Simulation summary

Q: What does r2SCAN give for TaRePtZn in F$\bar{4}$3m, #216?
A: The calculated E$_{gap}$ is 0.0 eV.

Task: estimate the G0W0 with spin-orbit coupling result for Zn$_{2}$InAsTe$_{2}$ in P3m1, #156.
Answer: calculated E$_{gap}$ 1.2 eV